Simulation summary

SrPbTeO6 (P312, #149) | DFT (PBEsol) | lowest optical phonon at the zone centre (negative if imaginary): 86.41 cm⁻¹ | mean electronic relative permittivity: 3.946 | long-wavelength refractive index (mean over directions): 1.986
Cu6Sn (R-3m) | PET-MAD-S 1.6 (machine-learned potential) | volume: 13.0 Å³/atom
SrCaMg2Zn2Ge4 (C222), +1% uniaxial strain along [001] | PET-OMAD-S (machine-learned potential) | volume: 20.7 Å³/atom
C6Cl4S6Os2 (C2/m), at 2 GPa | r2SCAN+rVV10 | volume: 23.2 Å³/atom
GaAl5P5As (P3m1, #156), -1.2% (0001) biaxial strain | DFT (r2SCAN) | volume: 20.5 Å³/atom
CaMnF6 (R-3, #148) | RPA@r2SCAN | energy of formation: -3.09 eV/atom
BeZn3Se4 (P-43m), +3% uniaxial strain along [001] | MS-B86bl | volume: 21.9 Å³/atom
MnCdAl2 (I4/mmm, #139) | DFT (PBEsol) (remark: not the ground state) | density: 6.136 g/cm³ | mean distance to the nearest neighbour: 2.738 Å | lattice constant a: 3.872 Å
Ti2HfMoC4 (C2/m, #12), +1.5% (001) biaxial strain | DFT (r2SCAN) | lattice constant a: 10.48 Å | lattice constant b: 3.167 Å | lattice constant c: 5.364 Å | density: 7.926 g/cm³ | mean distance to the nearest neighbour: 2.177 Å | shortest distance from Mo to its first shell of neighbours: 2.192 Å
CoCu4In3 (P3m1, #156) | DFT (PBEsol) | volume: 16.0 Å³/atom
FeZn13 (C2/m, #12), (001) biaxial strain, ε∥ = +2.4%, ε⊥ = 0 | DFT (PBEsol) (remark: doubtful) | energy relative to the unstrained cell: 11.20 meV/atom
Ca2NbBiO6 (R3) | MACE-MPA-0 (machine-learned potential) | elastic constant C44: 36.67 GPa | Poisson's ratio (Hill average): 0.311 | longitudinal speed of sound in a polycrystal: 5.198 km/s | transverse speed of sound in a polycrystal: 2.724 km/s | elastic Debye temperature: 368.6 K
SrNb6O16 (Amm2) | DFT (LDA) (remark: doubtful: it includes the strain energy of another functional's geometry) | energy of formation: -2.97 eV/atom
La2Pt3Cd3 (Amm2) | MACE-MPA-0 (machine-learned potential) | energy of formation: -0.63 eV/atom
SrBi2S4 (R-3m, #166) | MACE-MPA-0+D3(BJ) (machine-learned potential) | energy relative to the R3m structure: -177.3 meV/atom
YLi2Sn2 (P4/nmm, #129) | hybrid DFT (HSE06) | volume: 21.6 Å³/atom
RuCo6Ni2 (Immm, #71) | MACE-MPA-0 (machine-learned potential) | lowest optical phonon at the zone centre (negative if imaginary): 100.4 cm⁻¹
Ba2GeS3 (C2/c, #15) | hybrid DFT (HSE06) | onset of strong absorption (10 per μm): 3.513 eV | reflectance at 589 nm: 19.60 % | refractive index at 589 nm: 2.589 | extinction coefficient at 589 nm: 0.000 | extinction coefficient at 193 nm: 1.270
MgSnSeTe (P3m1, #156) | SCAN (remark: doubtful: it includes the strain energy of another functional's geometry) | energy of formation: -0.57 eV/atom
Ti4FeAu3 (P4/mmm, #123), -0.75% (110) biaxial strain | TM | density of states within about 0.2 eV of the Fermi level: 1.118 states/eV per atom
ZrAu2Al (P6_3/mmc, #194), -0.8% (0001) biaxial strain | DFT (LDA) | density of states within about 0.2 eV of the Fermi level: 0.522 states/eV per atom | energy relative to the unstrained cell: 2.001 meV/atom | mean in-plane stress, positive in tension: -2.250 GPa
Co2Rh3NiAl6 (Pm, #6) | PET-OMat-S (machine-learned potential) | energy of formation: -0.83 eV/atom
K2NaHfOF5 (I4mm, #107) | DFT (PBEsol) | calculated band gap: 4.75 eV
CsRb3Pd2H8 (P-4), at 4 GPa | HLE17 | mean electron mass: 1.20 m_e
TaNbRe4Mo2 (P-4m2, #115) | PET-OMat-S (machine-learned potential) | volume: 15.9 Å³/atom
V3Si2C2N3 (R3m, #160) | DFT (r2SCAN) (remark: doubtful) | net moment: 0.27 μB/atom
AgSbO2 (R-3m, #166) | MS0 | volume: 15.5 Å³/atom
ordered In0.75Al0.25P (R-3m, #166), uniaxial strain ∥ [0001]: +1.5% | DFT (r2SCAN) | lattice constant a: 3.791 Å | lattice constant c: 37.95 Å | density: 5.224 g/cm³ | mean distance to the nearest neighbour: 2.673 Å | shortest distance from P to its first shell of neighbours: 2.576 Å | longest distance from P to its first shell of neighbours: 2.770 Å
Co2Cu (P2/m, #10) | MACE-MPA-0 (machine-learned potential) | shear modulus (Hill average): 84.25 GPa | Young's modulus (Hill average): 218.6 GPa | Poisson's ratio (Hill average): 0.298 | longitudinal speed of sound in a polycrystal: 5.725 km/s | transverse speed of sound in a polycrystal: 3.073 km/s | elastic Debye temperature: 455.9 K
MnRu2In3 (P4/mmm, #123), keeping the MnCo2In3 lattice | DFT (r2SCAN) | density of states within about 0.2 eV of the Fermi level: 0.670 states/eV per atom | spin polarisation near the Fermi level: -10.35 % | largest spin moment on one atom: 3.620 μB | orbital moment of the most magnetic element: 0.018 μB
K3TaSe4 (I-42m, #121) | DFT (PBEsol) | elastic constant C33: 18.57 GPa | elastic constant C44: 0.80 GPa | Poisson's ratio (Hill average): 0.448 | longitudinal speed of sound in a polycrystal: 2.379 km/s | transverse speed of sound in a polycrystal: 0.729 km/s | elastic Debye temperature: 71.93 K
W3Se3S2Te (Cm, #8), under +2.25% shear between [100] and [010] | r2SCANh | onset of strong absorption (10 per μm): 2.384 eV | reflectance at 589 nm: 35.75 % | refractive index at 589 nm: 3.974 | extinction coefficient at 589 nm: 0.018 | refractive index at 193 nm: 2.319 | extinction coefficient at 193 nm: 2.473